DFT results

## Sr3MgGa3 in Cmcm
r²SCAN results
free-carrier plasma frequency: 2.70 eV
√⟨v_F²⟩: 3.62 ×10⁵ m/s
electrical resistivity times electron MFP: 26.5 ×10⁻¹⁶ Ω m²
minimum plasma energy ħω_p: 1.66 eV
maximum plasma frequency: 3.18 eV
figure of merit ρλ along the optimal transport axis: 20.3 ×10⁻¹⁶ Ω m²

## orthorhombic Mo14WV in Cmmm
r²SCAN results
free-carrier plasma frequency: 7.81 eV
√⟨v_F²⟩: 8.40 ×10⁵ m/s
electrical resistivity times electron MFP: 7.14 ×10⁻¹⁶ Ω m²
minimum plasma energy ħω_p: 7.61 eV
maximum plasma frequency: 7.96 eV
figure of merit ρλ along the optimal transport axis: 6.90 ×10⁻¹⁶ Ω m²

## orthorhombic ZnAuRuSc in Pmmm
r²SCAN results
free-carrier plasma frequency: 3.47 eV
√⟨v_F²⟩: 5.80 ×10⁵ m/s
electrical resistivity times electron MFP: 25.2 ×10⁻¹⁶ Ω m²
minimum plasma energy ħω_p: 3.00 eV
maximum plasma frequency: 3.85 eV
figure of merit ρλ along the optimal transport axis: 21.0 ×10⁻¹⁶ Ω m²

## Pa2MoSi2 in P4/mbm
r²SCAN results
free-carrier plasma frequency: 2.96 eV
√⟨v_F²⟩: 2.67 ×10⁵ m/s
electrical resistivity times electron MFP: 16.4 ×10⁻¹⁶ Ω m²
minimum plasma energy ħω_p: 2.91 eV
maximum plasma frequency: 3.06 eV
figure of merit ρλ along the optimal transport axis: 14.2 ×10⁻¹⁶ Ω m²